DFT results

We ran DFT-r2SCAN on the RuWTa2(1 1 1) surface [Fm-3m] and found that its surface energy σ is 3.4 J/m2.
When the GaIn2N3(3 1 0) surface [Cmc21] is calculated with r²SCAN+rVV10, the surface energy σ is 1.8 J/m2.
When the (0001) surface of TlInSe2 [R-3m] is calculated with DFT-r2SCAN (remark: may be polar), the surface energy σ is 0.5 J/m2.
When the Sn4Pa(2 3 1) surface [I4/m] is calculated with DFT-PBEsol, the surface energy σ is 0.9 J/m2.
When the ZnSi2PN5(1 1 0) surface [Cmc21] is calculated with DFT-r2SCAN, the surface energy σ is 1.9 J/m2.
We ran DFT-r2SCAN on the ordered Sn0.3Ge0.5Si0.2O2(1 1 0) surface [Cmm2] and found that its surface energy σ is 1.1 J/m2.
When the (0001) surface of Zr(SeO3)2 [R-3] is calculated with r²SCAN+rVV10, the surface energy σ is 0.1 J/m2.
When the silver metaborate(0 1 0) surface [Cc] is calculated with DFT-r2SCAN, the surface energy σ is 0.6 J/m2.